Calculated properties

1T-tin diselenide, uniaxially strained by -0.75% along [11̄00]
functional: LDA
computed band gap: 0.16 eV
experimental value: SnSe2 (P-3m1): band gap = 1.0 eV (n-type)

Y4PdGe8 (space group Pmm2), at 5 GPa
functional: MS2
computed band gap: 0.00 eV

tetragonal Ga₄InAs₅ (space group #119)
functional: PBEsol
remark: doubtful: the gap is so narrow that the bands may be crossed or inverted
computed band gap: 0.14 eV
experimental value: Ga0.8In0.2As (alloy, F-43m): band gap = 1.13 eV (film, 300 K, direct, epitaxial single crystal on (100) GaAs, n = 1e17 to 1e18 cm-3, electroreflectance)

beta-copper(I) iodide (space group #186)
functional: LDA (VWN)
computed band gap: 1.09 eV
experimental value: CuI (γ, zincblende, F-43m): band gap = 3.12 eV (direct)